First-principles data

When As1 S1 Si1 (space group P-1) is calculated with DFT-LDA, the average electron effective mass is 0.42 m₀.
We ran optB88-vdW on Al3 Ga4 In1 N8 (space group Pm) and found that its computed largest gap near EF is 2.020 eV and its computed HOMO-LUMO energy gap ΔEHL is 2.020 eV.
When SrCaSb (space group I4/mmm) is calculated with MACE-MPA-0 (machine-learned potential), the elastic stiffness c44 is 20.10 GPa, the isotropic Poisson ratio (VRH) is 0.222, the longitudinal wave speed cL in a polycrystal is 4.027 km s⁻¹, the transverse acoustic velocity vT in polycrystalline form is 2.408 km s⁻¹ and the Debye temperature from elastic constants is 243.0 K.
We ran MS-B86bl on Au2 Sb2 Sn1 (11-20) (space group R-3m) (8.2 Å thick) (remark: doubtful) and found that its density of states within about 0.2 eV of the Fermi energy is 0.379 states/eV per atom.
When Rh1 Ti2 W1 (space group P4/mmm) is calculated with MVS, the density of states within about 0.2 eV of the Fermi energy is 0.558 states/eV per atom and the ⟨vF⟩ is 4.426 10⁵ m/s.
When Co6 Ti7 (space group R-3m) is calculated with r²SCAN, the length of lattice vector a is 4.910 Å, the c is 24.60 Å, the calculated density is 6.682 g/cm³, the mean NN distance is 2.476 Å and the shortest interatomic distance d_min is 2.395 Å.
We ran GGA-PBEsol on Rh3CuNi4 (space group Cmmm) and found that its formation energy per atom is 0.06 eV per atom.
When the point defect Vac_Fe[0] in Be12 Fe1 (space group I4/mmm) (52-site supercell) is calculated with r2SCAN+rVV10, the density of states within about 0.4 eV of the Fermi energy is 0.169 states/eV per atom.
We ran HSE on the point defect Si_Ge (8-fold site) in Ge9 Pd25 (space group P-3) (1 out of 9) (remark: doubtful: it includes the strain energy of another functional's geometry) and found that its substitutional energy is -0.53 eV.
When the point defect Br_Cl in Cl2 I2 Zr1 (space group P2/c) (1 out of 12) is calculated with DD-r2SCANH, the computed largest gap near EF is 3.896 eV and the computed HOMO-LUMO energy gap ΔEHL is 3.896 eV.
When Hf1 S4 Te2 Ti1 V1 (space group Cm) is calculated with PET-OMat-S (machine-learned potential) (remark: doubtful: it includes the strain energy of another functional's geometry), the enthalpy of mixing ΔH_mix from the C2/m end members Hf2VS4Te2 and Ti2VS4Te2 is 13.17 meV per atom.
We ran GGA-PBEsol on K2 O7 W2 (010) (space group P2_1/c) (13.7 Å thick) and found that its surface energy per unit area is 0.17 J m-2.
When the point defect Ag_Ca in Ca1 Nb1 O3 (space group R3c) (1 out of 6) is calculated with r²SCAN, the length of lattice vector a is 5.593 Å, the average nearest-neighbor distance at the 6-coordinate dopant site is 2.670 Å and the per-atom volume change ΔV/V0 is -0.654 %.
When Ge1 Li2 Ra1 Se4 (100) (space group I-42m) (3.5 Å thick) is calculated with MS0, the computed lowest direct band-gap energy E_dir is 2.163 eV.
We ran PET-OMat-S (machine-learned potential) on Cs2 Ni3 Te4 (110) (space group Fmmm) (11.4 Å thick) and found that its surface energy per unit area is 0.47 J m-2.
When the point defect Pt_i[0] in Ag1 Au1 In3 Pt1 Y3 (space group P3) (27-atom cell, chemical potentials of the pure elements) is calculated with DFT-LDA (remark: doubtful: it includes the strain energy of another functional's geometry), the formation energy is 0.49 eV.